First-principles data

crystal; symmetry; case; theory; remark; result
the aqueous oxidation of the Ge-Si bond of GeH2(SiH3)-SiH3 (a cluster model of SiGe) by HO2⁻; -; 1 further explicit water, etchant at 1 mol/L, multistep oxidation; LC-ωPBE-D3(BJ)/SMD//B3LYP-D4; "this method missed its lab check; the change with temperature is unreliable; with so few waters the separated reactants lie too high, so the etchant seems too reactive; ωB97M-V's barriers for Ge and SiGe are far above those from measured etch rates"; log10 of the Eyring rate per bond in s⁻¹ (80 °C, 1 mol/L of etchant) 2.9
single gas-phase pair of neutral Ni and Au atoms; -; lowest-energy electronic solution found, interaction potential in units of the bare nucleus–nucleus Coulomb energy; scalar-relativistic r²SCAN; not checked against measurements; "screening function (0.8 Å apart) 0.0112; screening function (0.9 Å apart) 0.00755; screening function (1 Å apart) 0.00518; screening function (1.1 Å apart) 0.00356; screening function (1.2 Å apart) 0.00244; screening function (1.3 Å apart) 0.00165"
unpassivated TiN(100) surface; -; "etch step *NH + HBr(g) → Br (on 1 Ti) + *NH-H (HBr splitting its H-Br bond; once the site has reacted with 1 HBr), A = 1.16 nm² per surface cell"; rev-vdW-DF2//r²SCAN+rVV10; not checked against measurements; "activation barrier (from the adsorbed state) 0.56 eV; transition-state energy (relative to the separated reactants) -0.09 eV; reverse barrier 0.46 eV"
unsupported (-111) nanosheet comprising 2 cationic layers of m-HfO₂ (P21/c); -; 4 O replaced by 2 F apiece on each surface per 44 Å² cell; HSE06 on r²SCAN+rVV10 geometries; "not checked against measurements; it may have no barrier to the lower form; only metastable"; "surface energy (mean of both faces, relative to the crystal and free HF and H2O at 0 K) -0.8 J/m2; energy relative to the bulk monoclinic (P21/c) phase and free HF and H2O at 0 K -553.3 meV per cation; energy change from the bare film (per O replaced by 2 F, taking up HF and giving off H2O, negative if favorable) -1.297 eV; magnitude of the difference between its faces' vacuum levels 0.00 eV; change in ionisation energy from the bare film (from the bulk band edge, mean of both faces) 3.20 eV"
the sublimation 1/2 Ga2(C7H10NO)2(Me)4(s) → GaC9H16NO(g) (C7H10NO has SMILES [O-]N=C1CC2CCC1C2); -; molecular crystal, space group C2/c, 2 formula units per primitive cell; PBE0-D4//rev-vdW-DF2; the same calculation in rev-vdW-DF2 missed its lab check on differences between like compounds; "static sublimation energy (no vibrations) 173.2 kJ/mol; sublimation enthalpy at 298 K (estimated as the static energy minus 2RT) 168.2 kJ/mol"
ZrTe₃; P2₁/m, monoclinic; relaxed using the r2SCAN functional, b the shortest axis and c the longest; PBEsol + Boltzmann transport with a constant relaxation time; "the same calculation in r2SCAN missed its lab check on Hall coefficients for a constant mean free path; without dispersion, so weakly bound layers or chains may lie too far apart; a component's sign depends on the scattering that is assumed; so anisotropic that a polycrystal's value can lie far from the mean; numerically unsure, as it hardly conducts in one direction"; ordinary weak-field Hall coefficient at 295 K (negative if electron-like) (averaged over directions) -8.34 ×10⁻¹⁰ m³/C
loss of one H atom from adsorbed CH₃NH to the Co/Si-terminated CoSi(100) surface, leaving CH₂NH* and H*; -; -; optB88-vdW//rev-vdW-DF2; the same calculation in rev-vdW-DF2 missed its lab check; activation barrier from the adsorbed reactant 0.97 eV
Ge(110) with H termination away from the reaction site; -; reaction H2O(g) → OH* + H* (dissociative adsorption) at two bonded surface atoms (bare Ge and bare Ge), lateral cell area of 1.36 nm²; transition-state theory on HSE06-D3(BJ)//r²SCAN+rVV10 with a CCSD(T) cluster correction; r2SCAN+rVV10 missed its lab check on barriers; "log10 of the rate of crossing the barrier in s⁻¹ (from the gas at 1 Torr, per free site, 300 °C) -2.7; log10 of the rate of crossing the barrier in s⁻¹ (from the gas at 1 Torr, per free site, 400 °C) -2.0; log10 of the rate of crossing the barrier in s⁻¹ (from the gas at 1 Torr, per free site, 500 °C) -1.4; log10 of the rate constant of crossing the barrier in s⁻¹ (from the adsorbed state, 300 °C) 2.9; log10 of the rate constant of crossing the barrier in s⁻¹ (from the adsorbed state, 400 °C) 4.3; log10 of the rate constant of crossing the barrier in s⁻¹ (from the adsorbed state, 500 °C) 5.3"
wurtzite GaN with 16.7% Zn and 16.7% Si on the cation sublattice; -; cell and ions relaxed to zero stress, one Ga₃₂Zn₈Si₈N₄₈ SQS cell, single ferroelectric domain; r²SCAN; not checked against measurements; "elastic constant C11 353 GPa; elastic constant C12 131 GPa; elastic constant C13 98 GPa; elastic constant C33 389 GPa; elastic constant C44 96 GPa"
MgO(100) slab with 5.7 HBr per nm² adsorbed on its originally bare surface; -; removal of one surface atom as MgBr2(g), A = 1.41 nm² per surface cell; RPBE//r²SCAN+rVV10; "not checked against measurements; a rebuilt layer, which a real surface needn't reach; an upper bound"; removal energy (at the easiest site found, with any ligands taken from the surface) 1.26 eV
antiparallel bilayer of H-WTe2 on H-MoTe2 in AbA BaB stacking; -; atomic planes listed from the bottom, A/B/C for anions, layers strained to share one in-plane unit cell; LDA; not checked against measurements; "valence band maximum relative to the vacuum above -4.951 eV; conduction band minimum relative to the vacuum above -4.003 eV"
non-crystalline InGaZnO₄ formed by cooling at 270 kelvin per picosecond; -; O atom (bonded to 2 In and 1 Ga at 1.86 to 2.13 Å), pristine, quenched model 3; r²SCAN; "such values missed their lab check; a learned potential made the glass"; "quadrupole coupling C_Q of ¹⁷O 4.65 MHz; field-gradient asymmetry η 0.53"